Calculated properties

AgK$_2$S$_4$Ta [Fddd, no. 70] by HSEsol -> formation energy -1.1 eV/atom
Al$_2$NiPt [Fm$\bar{3}$m, no. 225] by DFT-PBE -> bulk modulus 173 GPa
GaPaPt [Pnma, no. 62] by DFT-r2SCAN -> density 14.00 g/cm³, energy above competing phases 6 meV/atom, cohesive energy 5.88 eV/atom, states at Fermi level 0.43 per eV per atom
LiCuSc2S4 [P2/m] by DFT-r2SCAN -> volume 17 Å³/atom
Au$_2$GaInSe$_4$ [I222, no. 23] by r²SCAN+rVV10 -> formation energy -0.4 eV/atom
LiMgO$_4$Ta [Cmcm, no. 63] by DFT-HSE06 -> volume 12 Å³/atom
BeCo$_2$Pd$_2$ [I4/mmm, no. 139] by DFT-r2SCAN -> formation energy 0.0 eV/atom
As$_2$Ca$_2$Zn [Cmc2$_1$, no. 36] by DFT-r2SCAN -> net magnetic moment 0.0 μB/atom
Cs$_2$LiNbS$_4$ [Fddd, no. 70] by r²SCAN+rVV10 -> energy above competing phases -8 meV/atom
Be$_2$BrCl$_3$ [C2, no. 5] by DFT-HSE06 -> calculated band gap 7.3 eV
Li$_3$TaTe$_4$ [P$\bar{4}$3m, no. 215] by DFT-r2SCAN -> net magnetic moment 0.0 μB/atom
Ca$_7$N$_9$NbSi$_2$ [P2$_1$/m, no. 11] by G0W0@r²SCAN, before the exciton -> calculated band gap by G0W0, before the exciton 3.66 eV
Ge$_3$Nb$_3$Ti$_2$ [Cmcm, no. 63] by DFT-r2SCAN -> formation energy -0.6 eV/atom
plumbous hydroxide [Fdd2, no. 43] by DFT-HSE06 -> calculated band gap 4.7 eV
I$_3$K$_7$Mn$_2$O$_6$ [P$\bar{6}$, no. 174] by DFT-r2SCAN -> largest atomic moment 2.41 μB, magnetisation 0.00 T, lead of parallel spins over the best other order -159 meV per magnetic atom
CCl$_3$La$_4$NTe [R3m, no. 160] by DFT-HSE06 -> calculated band gap 0.9 eV
TaOs [Pnma] by DFT-PBE -> formation energy -0.2 eV/atom
Li$_{14}$MgO$_8$ [Imm2, no. 44] by DFT-r2SCAN -> volume 8 Å³/atom
picotpaulite (Fe$_2$S$_3$Tl) by DFT-HSE06 -> calculated band gap 2.3 eV
B4Se3S3 [P63/m] by r²SCAN+rVV10 -> net magnetic moment 0.0 μB/atom
CaPSe3 [P21/c] by DFT-PBE -> density 3.98 g/cm³, energy above competing phases -49 meV/atom, cohesive energy 3.55 eV/atom
Na2FeBr4 [Cmmm] by r²SCAN+rVV10 -> volume 27 Å³/atom
FeGe$_4$P$_4$ [P1, no. 1] by DFT-r2SCAN -> formation energy -0.1 eV/atom
Mn$_2$O$_6$Ti [C2/m, no. 12] by r²SCAN+U -> net magnetic moment 0.0 μB/atom